DFT results

DFT-PBEsol run on Li8SnSiO8 [Amm2, No. 38] finished: formation energy = -2.2 eV atom⁻¹
DFT-r2SCAN run on Co2N [P-31m] (remark: doubtful) finished: formation energy = 0.2 eV atom⁻¹
DFT-PBEsol run on CoPt2Cu2Al [Fmm2, No. 42] finished: formation energy = 0.0 eV atom⁻¹
DFT-PBEsol run on Co2CuNi2Al5 [Amm2, No. 38] finished: formation energy = -0.6 eV atom⁻¹
DFT-r2SCAN run on BeCdZn2TeSe3 [Pm, No. 6] finished: formation energy = -0.7 eV atom⁻¹
MS-B86bl run on Sb4As2SeS2 [P-1], P-1 order (remark: doubtful: it includes the strain energy of another functional's geometry) finished: formation energy = 0.0 eV atom⁻¹
DFT (LDA) run on TiTa2C [Cmmm, No. 65] (remark: doubtful: it includes the strain energy of another functional's geometry) finished: formation energy = -0.3 eV atom⁻¹
DFT (LDA) run on V3Ru3Ga2 [R3m] (remark: doubtful: it includes the strain energy of another functional's geometry) finished: formation energy = -0.3 eV atom⁻¹
N12 run on Ti5Ge3Se [P63/mcm, No. 193] finished: formation energy = -0.9 eV atom⁻¹
DFT-r2SCAN run on Ba2ScS4 [I4/mmm, No. 139] finished: formation energy = -2.1 eV atom⁻¹
DFT-PBEsol run on Li2MoF6 [P312] finished: formation energy = -2.7 eV atom⁻¹
BLYP run on Sr3Mg2Ag2P4 [P-3m1] (remark: doubtful: it includes the strain energy of another functional's geometry) finished: formation energy = -1.0 eV atom⁻¹
rev-vdW-DF2 run on VSeSN3Cl2 [P-1, No. 2] finished: formation energy = -0.3 eV atom⁻¹
PET-OMAD-S (machine-learned potential) run on KNaAl2Ge2 [P4mm, No. 99] finished: formation energy = -0.2 eV atom⁻¹
vdW-DF2 run on Sn4Si3 [R3m, No. 160] (remark: doubtful: it includes the strain energy of another functional's geometry) finished: formation energy = 0.2 eV atom⁻¹
DFT (LDA) run on GeSe3 [P21/m, No. 11] (remark: doubtful: it includes the strain energy of another functional's geometry) finished: formation energy = 0.0 eV atom⁻¹
SOGGA run on Hf2Pt3 [Cmcm, No. 63] finished: formation energy = -1.1 eV atom⁻¹
DFT (LDA) run on Sc3Ga3WO12 [R3, No. 146] (remark: doubtful: it includes the strain energy of another functional's geometry) finished: formation energy = -3.0 eV atom⁻¹
DFT-r2SCAN run on BaCrV2O8 [P-3m1] finished: formation energy = -2.6 eV atom⁻¹
DFT-r2SCAN run on Cs2UO2Cl4 [C2/m] finished: formation energy = -2.6 eV atom⁻¹
DFT-r2SCAN run on Os6BSi2 [P-62m, No. 189] finished: formation energy = 0.1 eV atom⁻¹
DFT-PBEsol run on Au3Sn [Fm-3m] finished: formation energy = 0.0 eV atom⁻¹
TM run on C7Si [P-4m2, No. 115] finished: formation energy = 0.3 eV atom⁻¹
GAM run on BaCuPb2 [Cmcm, No. 63] finished: formation energy = 0.0 eV atom⁻¹